Simulation summary

[PBEsol on HSE06 geometries] 4H-SiC (P63mc), Tc on Si's site, 4H polytype, charge 0, spin 1/2, on the quasi-cubic site of Si, about C1 symmetry, nucleus: Si with 4 C at 1.88 to 1.90 Å, 3.02 Å from the atom with the most spin (remark: the isotropic part lacks core polarization): isotropic hyperfine interaction with the ²⁹Si nucleus = -51.8 MHz, anisotropic HF interaction constant b for ²⁹Si (defined by A∥ = a + 2b) = -3.56 MHz